DFT results

## CsCl-type LuCd (Pm-3m), (110) surface, 7.7 Å film
DFT-HSE06 results
calculated band gap: 0.00 eV

## tetragonal NbMoO4 (#119)
DFT-HSE06 results
calculated band gap: 0.00 eV

## triclinic Li2IrI3Br3 (#1)
vdW-DF2 results
calculated band gap: 0.00 eV

## rhombohedral Ca3MgO8 (#148)
DFT (LDA) results
calculated band gap: 3.27 eV